Calculated properties

CaRhF6 (R-3) / PBEsol+U / strongest IR peak position: 566 cm⁻¹ / intensity of the strongest IR band: 1127 km/mol / total intensity of the IR-active modes: 2502 km/mol / maximum polar LO phonon wavenumber: 657 cm⁻¹
Na2WO4 (Fd-3m) / DFT-r2SCAN / strongest IR peak position: 833 cm⁻¹ / intensity of the strongest IR band: 1774 km/mol / total intensity of the IR-active modes: 2547 km/mol / maximum polar LO phonon wavenumber: 905 cm⁻¹
La3Ga5NbO14 (C2) / r²SCAN and HSE06 / strongest IR peak position: 500 cm⁻¹ / intensity of the strongest IR band: 1486 km/mol / total intensity of the IR-active modes: 17398 km/mol / maximum polar LO phonon wavenumber: 746 cm⁻¹
Na2S·5H2O (Cmcm) / r²SCAN+rVV10 and r²SCAN / strongest IR peak position: 3354 cm⁻¹ / intensity of the strongest IR band: 6639 km/mol / total intensity of the IR-active modes: 19339 km/mol / maximum polar LO phonon wavenumber: 3582 cm⁻¹
CrWF6 (R-3) / r²SCAN+U and HSE06 / strongest IR peak position: 518 cm⁻¹ / intensity of the strongest IR band: 1607 km/mol / total intensity of the IR-active modes: 2871 km/mol / maximum polar LO phonon wavenumber: 667 cm⁻¹
K2AuAsS4 (P21/m) / r²SCAN+rVV10 and r²SCAN / strongest IR peak position: 384 cm⁻¹ / intensity of the strongest IR band: 346 km/mol / total intensity of the IR-active modes: 1481 km/mol / maximum polar LO phonon wavenumber: 469 cm⁻¹
Ca2BN2F (Pnma) / DFT-r2SCAN / strongest IR peak position: 1758 cm⁻¹ / intensity of the strongest IR band: 1364 km/mol / total intensity of the IR-active modes: 4222 km/mol / maximum polar LO phonon wavenumber: 1821 cm⁻¹
Cs2PO3F (Pnma) / DFT-r2SCAN / strongest IR peak position: 1152 cm⁻¹ / intensity of the strongest IR band: 789 km/mol / total intensity of the IR-active modes: 2611 km/mol / maximum polar LO phonon wavenumber: 1200 cm⁻¹